DFT results

* antifluorite dirhodium phosphide: RPBE (remark: not checked against measurements) squared Drude plasma energy 41.8 eV²
* Li<sub>2</sub>PdIn intermetallic (space group F-43m): r²SCAN + spin-orbit coupling (remark: not checked against measurements) squared Drude plasma energy 53.3 eV²